Relaxed structures from a DFT study of these cases:
- C on O's site with added H near the interface of amorphous HfO2 on amorphous In3GaZn2O8
- C on O's site near the interface of amorphous HfO2 on amorphous In3GaZn2O8

They can include metastable forms and reference structures, such as a clean host or a free molecule. Learned potentials proposed many of the starting structures, and made any amorphous part.

A periodic cell (CGa10HHf40In30O159Zn20, charge +5), relaxed in r2SCAN:
261
Lattice="11 0 0 0 11 0 0 0 26.6804" pbc="T T T"
O 5.202 3.332 0.026
In 1.694 9.282 0.198
O 4.301 5.833 0.358
O 5.013 0.014 0.502
Ga 0.804 4.101 0.724
O 3.403 8.293 0.761
In 9.62 1.844 0.921
O 10.473 5.444 0.907
Zn 4.938 1.797 1.171
O 0.351 7.811 1.174
O 6.99 5.436 1.377
Zn 6.891 7.49 1.535
O 7.385 9.672 1.475
In 9.551 9.412 1.775
O 0.629 10.275 1.798
In 1.848 0.983 1.91
O 0.552 2.646 1.9
In 4.788 9.524 1.938
Zn 5.7 4.135 1.961
O 1.91 5.034 2.025
Zn 7.187 0.507 2.125
In 3.604 6.561 2.149
O 8.779 7.399 2.149
In 8.8 5.211 2.317
O 9.216 0.432 2.424
O 6.399 2.33 2.414
Ga 0.669 6.422 2.397
O 3.5 2.097 2.589
O 9.086 3.186 2.777
O 5.313 7.655 2.823
O 3.029 10.402 2.951
Zn 3.012 3.83 3.271
O 4.603 4.988 3.357
O 2.021 7.299 3.399
O 5.692 10.774 3.441
In 1.389 9.215 3.476
O 10.528 5.74 3.67
Zn 7.563 2.467 3.914
In 10.905 3.53 3.922
O 10.214 9.157 3.895
Zn 4.108 0.755 3.96
O 0.569 1.452 4.26
O 7.89 5.516 4.304
In 9.931 0.21 4.439
In 9.155 7.358 4.439
In 5.826 6.402 4.572
O 7.919 0.638 4.803
O 1.928 3.736 4.94
O 7.217 7.979 4.924
In 6.662 9.89 5.044
O 1.306 10.002 5.457
O 7.203 3.033 5.741
O 3.888 6.734 5.654
O 3.498 1.035 5.793
O 9.907 3.751 5.754
Ga 8.155 4.604 5.921
In 1.632 1.803 5.967
O 4.862 9.544 6.175
In 2.683 5.161 6.291
O 6.281 5.383 6.415
Ga 3.495 8.316 6.412
O 9.737 7.743 6.472
C 1.911 9.543 6.462
O 10.039 0.332 6.616
In 7.96 1.311 6.856
Zn 5.594 3.465 6.896
Ga 4.544 0.173 7.027
Zn 9.458 9.528 7.044
O 7.535 10.152 7.045
O 5.813 1.459 7.296
O 1.072 5.484 7.51
O 3.847 4.034 7.564
O 1.685 10.089 7.592
In 10.611 3.974 7.737
O 8.678 5.16 7.704
O 1.028 2.266 7.905
Ga 9.121 6.933 7.961
Zn 6.284 6.212 8.051
O 9.113 2.358 8.252
O 3.254 7.814 8.299
H 4.022 7.308 8.646
In 10.648 0.705 8.666
O 7.513 7.597 8.735
O 4.568 10.487 8.776
In 6.694 9.694 8.855
O 6.215 3.681 9.001
Zn 1.414 6.59 9.038
O 9.86 9.749 9.001
Zn 5.646 1.638 9.287
O 10.397 6.918 9.32
Zn 2.141 2.119 9.509
In 2.727 9.684 9.514
O 7.207 0.596 9.611
In 4.301 4.396 9.611
In 8.145 3.636 9.653
O 5.23 6.424 9.709
O 10.219 4.233 9.892
O 1.568 0.296 10.017
O 4 2.282 10.024
O 2.656 5.643 10.262
Ga 10.516 8.683 10.312
O 1.38 8.174 10.432
O 10.152 1.125 10.631
Ga 9.832 5.906 10.842
In 7.033 7.141 10.921
O 6.388 9.115 10.853
O 8.032 5.34 11.114
In 3.801 7.171 11.219
In 8.246 0.723 11.349
O 1.646 2.854 11.275
O 9.136 7.756 11.322
O 3.618 9.258 11.448
O 8.35 2.798 11.668
In 10.539 2.978 11.682
Zn 0.705 0.399 11.792
Ga 5.237 10.096 11.871
O 4.099 4.162 12.05
In 3.806 2.059 12.133
In 2.004 4.754 12.116
O 10.871 9.628 12.061
O 5.583 0.895 12.227
O 10.881 5.256 12.221
O 5.483 6.818 12.501
In 1.351 8.338 12.812
Zn 8.027 4.268 12.917
O 2.636 6.641 13.007
O 7.939 10.555 12.984
O 10.794 1.472 13.182
In 9.181 8.809 13.181
Ga 5.02 5.178 13.281
O 2.598 0.908 13.363
O 5.223 9.829 13.733
O 6.367 4.079 13.764
O 1.261 3.912 13.947
O 10.736 7.483 13.862
O 7.774 7.612 14.029
Zn 5.949 8.004 14.102
Hf 6.416 0.429 14.353
O 9.231 4.505 14.391
Hf 10.975 5.562 14.42
Zn 3.351 10.394 14.39
O 2.314 8.736 14.631
Hf 1.218 2.004 14.692
Zn 9.876 0.678 14.831
O 5.156 1.909 15.043
O 4.321 5.347 14.978
O 0.593 10.916 15.344
O 8.148 0.374 15.398
Hf 3.168 7.043 15.446
Zn 8.294 6.714 15.614
O 10.52 2.411 15.682
O 4.945 7.998 15.715
Hf 5.828 3.895 15.777
O 1.502 5.933 15.806
O 2.497 2.359 16.201
O 9.993 5.927 16.243
O 5.897 10.784 16.211
O 7.481 2.752 16.302
O 3.146 10.706 16.299
O 6.943 5.443 16.377
Hf 9.257 3.824 16.451
Hf 1.384 9.723 16.75
Hf 4.35 1.207 16.89
O 7.666 7.957 17.045
O 4.678 3.397 17.327
O 2.535 7.86 17.274
Hf 5.844 8.948 17.276
Hf 7.814 0.906 17.358
O 10.829 8.279 17.368
O 0.15 4.125 17.575
O 9.524 10.69 17.649
Hf 0.65 6.393 17.672
Hf 2.025 3.315 17.899
O 9.249 2.103 18.205
O 8.628 4.644 18.198
O 5.97 1.291 18.327
Hf 9.074 8.81 18.347
Hf 7.088 6.023 18.368
O 5.335 7.402 18.46
O 4.519 9.937 18.543
O 7.263 10.047 18.538
O 1.318 10.676 18.487
O 3.373 1.887 18.675
O 2.203 5.182 18.692
O 0.902 2.145 19.106
Hf 10.504 0.576 19.243
Hf 10.064 3.694 19.441
O 5.988 4.821 19.352
Hf 3.644 8.173 19.442
Hf 5.247 3.01 19.467
O 10.695 5.88 19.49
O 8.367 7.193 19.486
O 1.526 7.728 19.733
O 10.039 9.496 19.992
Hf 2.526 0.692 20.122
Hf 5.926 10.741 20.072
O 6.84 2.436 20.505
Hf 1.555 5.78 20.636
O 4.531 1.064 20.742
O 9.831 1.954 20.679
O 8.725 4.517 20.733
O 3.646 6.58 20.673
O 2.736 9.725 20.756
O 5.101 9.061 20.927
O 0.65 0.198 21.005
O 0.497 3.998 21.024
O 4.306 3.703 21.163
Hf 9.309 6.359 21.153
Hf 0.722 9.079 21.195
O 7.366 10.692 21.399
O 2.309 1.946 21.729
O 0.131 6.979 21.868
Hf 7.495 3.488 21.992
Hf 0.319 2.149 22.075
O 8.026 7.618 22.083
Hf 4.418 5.499 22.246
O 6.428 5.212 22.393
O 2.275 5.604 22.53
Hf 3.917 9.15 22.614
Hf 4.161 2.177 22.676
Hf 8.219 9.525 22.658
O 1.977 8.562 22.826
O 10.235 9.399 22.785
O 4.197 0.049 23.124
O 8.867 5.394 23.099
O 8.934 2.606 23.248
O 6.209 2.36 23.262
O 4.815 7.386 23.293
O 0.629 0.672 23.713
O 4.081 4.066 23.671
O 0.457 3.258 23.802
Hf 7.255 6.608 23.794
Hf 1.386 6.852 23.79
O 7.271 8.654 24.266
O 8.631 10.9 24.256
Hf 9.737 4.183 24.504
O 3.241 1.868 24.591
Hf 7.554 1.68 24.654
Hf 10.522 10.265 24.666
O 6.136 0.194 24.927
O 10.951 5.906 24.87
O 3.702 9.21 24.881
O 5.758 5.82 25.016
O 2.815 6.295 25.051
O 0.572 8.484 25.231
Hf 4.124 0.13 25.253
Hf 1.185 1.917 25.253
O 8.03 3.505 25.453
O 8.42 6.312 25.533
Hf 3.848 4.375 25.637
Hf 4.486 7.408 25.612
Hf 7.279 9.874 26.062
O 10.831 0.598 26.163
O 10.587 3.158 26.187
Zn 6.901 4.823 26.243
O 2.155 3.541 26.288
Hf 10.112 7.104 26.273
O 9.281 9.099 26.252
O 2.369 0.345 26.502
O 7.921 0.954 26.63
O 6.021 8.311 26.595

A periodic cell (CGa10HHf40In30O159Zn20, charge +5), relaxed in r2SCAN:
261
Lattice="11 0 0 0 11 0 0 0 26.6804" pbc="T T T"
O 5.213 3.353 0.015
In 1.691 9.281 0.18
O 4.3 5.838 0.357
O 4.997 0.02 0.514
Ga 0.796 4.107 0.714
O 3.396 8.303 0.774
In 9.608 1.858 0.906
O 10.455 5.447 0.906
Zn 4.925 1.821 1.125
O 0.334 7.812 1.178
O 6.994 5.427 1.386
Zn 6.876 7.48 1.543
O 7.354 9.667 1.472
In 9.536 9.393 1.759
O 0.617 10.273 1.78
In 1.82 0.991 1.905
O 0.532 2.653 1.888
Zn 5.689 4.146 1.979
O 1.901 5.043 2.003
In 4.79 9.525 1.951
Zn 7.154 0.52 2.078
In 3.595 6.559 2.144
O 8.757 7.407 2.19
In 8.8 5.205 2.342
O 9.172 0.419 2.38
O 6.354 2.325 2.447
Ga 0.656 6.415 2.398
O 3.484 2.131 2.536
O 9.087 3.176 2.802
O 5.3 7.653 2.833
O 3.024 10.436 2.958
Zn 2.98 3.844 3.278
O 4.589 4.995 3.377
O 2.015 7.288 3.397
In 1.391 9.201 3.432
O 5.692 10.775 3.479
O 10.518 5.737 3.676
Zn 4.137 0.825 3.856
Zn 7.555 2.49 3.922
In 10.941 3.518 3.95
O 10.232 9.167 3.906
O 0.552 1.396 4.191
O 7.878 5.529 4.322
In 9.868 0.214 4.356
In 9.132 7.374 4.444
In 5.797 6.421 4.606
O 7.917 0.671 4.845
O 1.914 3.668 4.914
O 7.191 8.005 4.939
In 6.632 9.91 5.108
O 1.499 10.047 5.401
O 3.482 1.236 5.799
O 7.193 3.072 5.756
O 9.904 3.717 5.762
O 3.878 6.7 5.757
Ga 8.184 4.628 5.935
In 1.275 1.359 6.096
H 3.753 2.138 6.059
O 4.805 9.54 6.223
In 2.664 5.066 6.262
C 2.118 9.639 6.415
O 6.312 5.453 6.463
O 9.729 7.748 6.464
O 10.28 0.327 6.576
Ga 3.502 8.205 6.673
In 7.898 1.344 6.879
Zn 5.676 3.546 6.95
Zn 9.556 9.55 7.019
Ga 4.492 0.111 7.12
O 7.627 10.185 7.052
O 5.742 1.431 7.234
O 2.175 10.506 7.385
O 3.858 3.913 7.506
O 1.088 5.49 7.482
In 10.643 3.995 7.737
O 8.717 5.156 7.708
O 0.989 2.263 7.952
Ga 9.119 6.942 7.967
Zn 6.157 6.351 8.056
O 9.101 2.34 8.232
O 3.142 7.889 8.479
O 7.517 7.628 8.728
In 10.556 0.756 8.763
In 6.771 9.691 8.879
O 4.658 10.504 8.878
O 6.221 3.563 8.986
Zn 1.517 6.666 8.952
O 9.95 9.739 8.966
Zn 5.628 1.571 9.286
O 10.434 6.924 9.291
Zn 2.112 2.095 9.542
In 2.738 9.687 9.535
O 7.265 0.612 9.572
In 4.312 4.341 9.585
In 8.145 3.655 9.651
O 5.349 6.273 9.794
O 10.223 4.202 9.882
O 1.51 0.252 9.994
O 3.98 2.239 10.029
O 2.66 5.57 10.196
Ga 10.542 8.681 10.329
O 1.37 8.146 10.535
O 10.097 1.113 10.714
Ga 9.878 5.905 10.807
O 6.449 9.121 10.879
In 7.05 7.126 10.961
In 3.807 7.168 11.024
O 8.079 5.345 11.101
O 1.618 2.819 11.296
O 9.159 7.754 11.308
In 8.158 0.755 11.397
O 3.635 9.245 11.448
O 8.322 2.821 11.677
In 10.515 2.986 11.723
Zn 0.691 0.394 11.819
Ga 5.245 10.069 11.869
O 4.1 4.133 12.044
In 2.014 4.748 12.076
O 10.872 9.634 12.088
O 5.629 0.879 12.198
In 3.838 2.047 12.153
O 10.889 5.238 12.207
O 5.453 6.854 12.475
In 1.386 8.3 12.779
Zn 8.014 4.313 12.909
O 2.686 6.614 12.942
O 7.944 10.553 13.016
O 10.79 1.478 13.212
In 9.202 8.804 13.176
Ga 4.972 5.223 13.252
O 2.606 0.9 13.36
O 6.349 4.143 13.742
O 5.224 9.838 13.736
O 10.757 7.465 13.846
O 1.274 3.912 13.937
O 7.776 7.609 14.004
Zn 5.94 7.997 14.074
Hf 6.43 0.417 14.36
O 9.239 4.494 14.378
Hf 10.986 5.553 14.407
Zn 3.349 10.379 14.383
O 2.316 8.72 14.621
Hf 1.227 2.013 14.685
Zn 9.885 0.678 14.852
O 5.163 1.912 15.015
O 4.314 5.35 14.976
O 8.157 0.359 15.417
Hf 3.175 7.041 15.443
O 0.603 10.919 15.356
Zn 8.293 6.718 15.596
O 10.537 2.419 15.695
Hf 5.83 3.905 15.744
O 4.954 7.998 15.706
O 1.505 5.932 15.804
O 2.509 2.365 16.198
O 9.992 5.925 16.232
O 5.897 10.793 16.217
O 7.483 2.749 16.283
O 3.154 10.707 16.295
Hf 9.255 3.825 16.44
O 6.953 5.441 16.367
Hf 1.395 9.722 16.745
Hf 4.354 1.221 16.872
O 7.668 7.958 17.035
O 4.699 3.398 17.312
O 2.547 7.857 17.278
Hf 5.845 8.946 17.267
Hf 7.812 0.908 17.36
O 10.831 8.278 17.362
O 0.146 4.131 17.578
Hf 0.645 6.389 17.66
O 9.525 10.69 17.652
Hf 2.018 3.315 17.893
O 9.247 2.103 18.205
O 8.625 4.64 18.194
O 5.966 1.291 18.324
Hf 9.075 8.808 18.338
Hf 7.086 6.02 18.356
O 5.336 7.399 18.451
O 4.519 9.929 18.544
O 7.263 10.046 18.535
O 1.322 10.673 18.486
O 3.375 1.896 18.669
O 2.202 5.18 18.689
O 0.901 2.142 19.101
Hf 10.504 0.574 19.239
Hf 10.059 3.693 19.435
O 5.989 4.824 19.354
Hf 3.64 8.169 19.425
Hf 5.247 3.012 19.453
O 10.691 5.881 19.489
O 8.363 7.192 19.479
O 1.522 7.727 19.732
O 10.038 9.49 19.99
Hf 2.528 0.689 20.108
Hf 5.923 10.737 20.065
O 6.837 2.434 20.498
Hf 1.55 5.779 20.627
O 4.529 1.059 20.738
O 9.829 1.951 20.677
O 8.724 4.516 20.733
O 3.643 6.579 20.666
O 2.736 9.72 20.751
O 5.104 9.058 20.927
O 0.652 0.196 21
O 0.497 3.995 21.017
Hf 9.305 6.362 21.144
O 4.308 3.7 21.158
Hf 0.721 9.078 21.188
O 7.363 10.695 21.397
O 2.31 1.943 21.72
O 0.126 6.978 21.868
Hf 7.488 3.486 21.983
Hf 0.322 2.147 22.063
O 8.019 7.618 22.078
Hf 4.414 5.495 22.233
O 6.423 5.211 22.389
O 2.273 5.602 22.524
Hf 3.914 9.147 22.602
Hf 4.156 2.173 22.668
Hf 8.211 9.525 22.652
O 1.973 8.56 22.822
O 10.227 9.403 22.782
O 4.191 0.044 23.124
O 8.861 5.398 23.097
O 8.921 2.605 23.246
O 6.202 2.357 23.259
O 4.805 7.384 23.293
O 0.627 0.668 23.709
O 4.075 4.065 23.664
O 0.45 3.254 23.793
Hf 7.248 6.605 23.787
Hf 1.383 6.85 23.778
O 7.26 8.653 24.261
O 8.618 10.898 24.26
Hf 9.729 4.179 24.491
Hf 7.543 1.681 24.649
O 3.238 1.867 24.587
Hf 10.514 10.269 24.657
O 6.124 0.192 24.934
O 10.949 5.901 24.862
O 3.686 9.207 24.887
O 5.754 5.819 25.014
O 2.807 6.291 25.051
Hf 4.113 0.127 25.249
Hf 1.179 1.919 25.246
O 0.561 8.483 25.225
O 8.027 3.503 25.453
O 8.414 6.315 25.53
Hf 3.84 4.381 25.627
Hf 4.481 7.407 25.605
Hf 7.268 9.864 26.053
O 10.814 0.607 26.155
O 10.583 3.167 26.177
Zn 6.896 4.822 26.246
O 2.152 3.541 26.282
Hf 10.11 7.095 26.26
O 9.269 9.093 26.253
O 2.355 0.347 26.494
O 7.897 0.963 26.636
O 6.016 8.3 26.59

A periodic cell (CGa10HHf40In30O159Zn20, charge +5), relaxed in r2SCAN:
261
Lattice="11 0 0 0 11 0 0 0 26.6804" pbc="T T T"
O 5.231 3.306 0.019
In 1.759 9.261 0.158
O 4.366 5.799 0.323
O 5.037 10.992 0.49
Ga 0.852 4.081 0.733
O 3.451 8.26 0.764
In 9.622 1.85 0.907
O 10.554 5.408 0.973
Zn 4.945 1.773 1.155
O 0.521 7.768 1.196
O 7.018 5.404 1.431
Zn 6.935 7.462 1.431
O 7.372 9.66 1.481
O 8.903 7.351 1.675
In 9.532 9.45 1.745
O 0.615 10.263 1.743
In 1.857 0.96 1.881
O 0.567 2.627 1.905
Zn 5.715 4.094 1.944
In 4.835 9.493 1.925
Zn 7.18 0.497 2.13
O 1.974 4.998 2.076
In 3.657 6.512 2.088
In 8.858 5.232 2.329
O 9.205 0.45 2.434
O 6.398 2.304 2.436
Ga 0.732 6.379 2.405
O 3.512 2.076 2.562
O 9.107 3.21 2.827
O 5.358 7.605 2.791
O 3.034 10.369 2.895
Zn 3.08 3.786 3.337
O 4.644 4.981 3.365
In 1.383 9.194 3.392
O 2.117 7.283 3.452
O 5.688 10.737 3.463
O 10.555 5.809 3.701
O 10.198 9.118 3.829
Zn 4.096 0.73 3.93
Zn 7.558 2.464 3.933
In 10.98 3.45 3.902
O 0.582 1.37 4.241
In 9.908 0.182 4.447
O 7.977 5.545 4.369
In 5.943 6.397 4.491
In 9.277 7.354 4.571
H 2.814 6.995 4.717
O 7.321 8.028 4.732
O 7.911 0.668 4.832
O 1.949 3.634 4.955
In 6.65 9.883 5.081
O 1.268 9.929 5.394
O 3.398 6.794 5.554
O 3.482 0.987 5.742
O 7.213 3.125 5.761
O 10.036 3.68 5.756
Ga 8.37 4.528 5.873
In 1.564 1.626 6.023
O 4.861 9.428 6.246
In 2.642 4.98 6.407
O 5.884 5.57 6.402
C 1.921 9.63 6.428
O 9.771 7.769 6.549
O 10.067 0.347 6.618
Ga 3.408 8.309 6.665
In 7.934 1.312 6.889
Zn 5.627 3.537 6.916
Ga 4.527 0.142 6.985
O 7.546 10.131 7.039
Zn 9.475 9.556 7.097
O 5.801 1.443 7.21
O 1.798 10.402 7.447
O 1.029 5.487 7.527
O 3.839 3.917 7.636
O 8.664 5.17 7.615
In 10.626 3.965 7.802
O 1.028 2.277 7.932
Zn 6.077 6.388 8.029
Ga 9.08 6.926 7.997
O 9.105 2.374 8.245
O 3.143 7.858 8.437
In 10.634 0.736 8.708
O 7.47 7.612 8.715
In 6.65 9.688 8.845
O 4.569 10.54 8.764
O 6.215 3.595 8.965
Zn 1.491 6.672 8.986
O 9.912 9.759 9.012
Zn 5.6 1.586 9.228
O 10.385 6.913 9.32
Zn 2.148 2.112 9.542
In 2.701 9.693 9.48
O 7.218 0.596 9.551
In 8.111 3.625 9.683
In 4.339 4.358 9.67
O 5.336 6.294 9.819
O 10.175 4.223 9.901
O 1.528 0.283 10.011
O 4.004 2.245 10.068
O 2.655 5.599 10.224
Ga 10.512 8.678 10.34
O 1.348 8.161 10.506
O 10.104 1.13 10.66
Ga 9.838 5.91 10.845
O 6.383 9.121 10.848
In 7.029 7.135 10.958
In 3.801 7.194 11.046
O 8.043 5.338 11.124
In 8.177 0.72 11.344
O 1.613 2.851 11.283
O 9.124 7.76 11.33
O 3.604 9.273 11.42
O 8.315 2.791 11.691
In 10.513 2.98 11.711
Zn 0.673 0.397 11.795
Ga 5.217 10.082 11.873
O 4.098 4.151 12.057
In 2.003 4.764 12.088
O 10.86 9.635 12.09
O 5.623 0.881 12.22
In 3.847 2.058 12.178
O 10.872 5.239 12.221
O 5.446 6.872 12.494
In 1.378 8.319 12.782
Zn 8.01 4.288 12.923
O 2.674 6.635 12.957
O 7.938 10.554 12.993
O 10.798 1.476 13.199
In 9.193 8.813 13.195
Ga 4.975 5.239 13.266
O 2.613 0.921 13.385
O 6.34 4.143 13.75
O 5.211 9.839 13.737
O 10.752 7.472 13.849
O 1.271 3.923 13.945
O 7.77 7.627 14.032
Zn 5.936 8.01 14.09
Hf 6.428 0.421 14.351
O 9.227 4.508 14.39
Hf 10.979 5.561 14.417
Zn 3.343 10.392 14.398
O 2.307 8.735 14.628
Hf 1.226 2.022 14.689
Zn 9.883 0.688 14.84
O 5.164 1.916 15.021
O 4.31 5.36 14.986
O 8.157 0.363 15.408
Hf 3.167 7.052 15.446
O 0.599 10.93 15.362
Zn 8.294 6.72 15.609
O 10.527 2.426 15.688
O 4.945 8.007 15.718
Hf 5.828 3.909 15.753
O 1.502 5.94 15.811
O 2.504 2.37 16.205
O 9.993 5.931 16.243
O 5.899 10.795 16.216
O 7.482 2.754 16.29
O 3.151 10.711 16.31
Hf 9.253 3.831 16.448
O 6.95 5.444 16.376
Hf 1.387 9.732 16.753
Hf 4.355 1.223 16.878
O 7.666 7.961 17.047
O 4.694 3.401 17.318
O 2.54 7.864 17.285
Hf 5.845 8.952 17.274
Hf 7.814 0.91 17.358
O 10.83 8.284 17.373
O 0.149 4.133 17.583
Hf 0.65 6.396 17.672
O 9.526 10.695 17.658
Hf 2.023 3.321 17.902
O 9.247 2.107 18.212
O 8.627 4.646 18.202
O 5.97 1.295 18.327
Hf 9.075 8.814 18.349
Hf 7.088 6.027 18.363
O 5.335 7.405 18.459
O 7.263 10.052 18.54
O 1.319 10.68 18.497
O 4.519 9.935 18.551
O 3.376 1.898 18.676
O 2.203 5.186 18.701
O 0.902 2.15 19.111
Hf 10.502 0.58 19.25
Hf 10.065 3.698 19.44
O 5.989 4.829 19.357
Hf 3.64 8.176 19.431
Hf 5.252 3.017 19.456
O 10.697 5.886 19.497
O 8.366 7.196 19.484
O 1.524 7.733 19.745
O 10.035 9.496 20.004
Hf 2.524 0.697 20.118
Hf 5.925 10.741 20.07
O 6.838 2.439 20.508
Hf 1.556 5.787 20.646
O 4.531 1.065 20.743
O 9.829 1.961 20.688
O 8.73 4.523 20.736
O 3.647 6.587 20.674
O 2.734 9.728 20.765
O 5.1 9.063 20.933
O 0.65 0.205 21.01
O 0.501 4.003 21.029
Hf 9.316 6.366 21.144
O 4.309 3.709 21.156
Hf 0.723 9.083 21.205
O 7.365 10.699 21.4
O 2.312 1.952 21.73
O 0.13 6.979 21.883
Hf 7.502 3.492 21.987
Hf 0.321 2.161 22.076
O 8.037 7.628 22.08
Hf 4.426 5.504 22.232
O 6.442 5.225 22.386
O 2.281 5.619 22.543
Hf 3.905 9.15 22.606
Hf 4.168 2.18 22.661
Hf 8.229 9.536 22.653
O 1.969 8.556 22.842
O 10.242 9.41 22.794
O 4.191 0.047 23.124
O 8.892 5.407 23.1
O 6.215 2.372 23.269
O 8.931 2.625 23.263
O 4.804 7.392 23.303
O 0.641 0.681 23.714
O 4.091 4.069 23.652
O 0.459 3.273 23.809
Hf 7.29 6.607 23.788
Hf 1.366 6.844 23.819
O 7.292 8.657 24.265
O 8.635 10.915 24.255
Hf 9.748 4.215 24.531
O 3.264 1.887 24.593
Hf 7.564 1.7 24.654
Hf 10.527 10.27 24.672
O 6.144 0.204 24.914
O 10.956 5.91 24.947
O 3.69 9.211 24.897
O 5.787 5.81 24.995
O 2.82 6.283 25.067
Hf 4.135 0.137 25.239
Hf 1.189 1.927 25.242
O 0.566 8.491 25.254
O 8.056 3.504 25.494
O 8.436 6.287 25.537
Hf 3.876 4.344 25.616
Hf 4.5 7.394 25.568
Hf 7.279 9.888 26.044
O 10.836 0.622 26.16
O 10.611 3.167 26.2
O 9.296 9.145 26.239
O 2.191 3.524 26.303
Zn 6.932 4.852 26.257
Hf 10.081 7.128 26.384
O 2.384 0.342 26.49
O 7.921 0.95 26.64
O 6.029 8.31 26.562
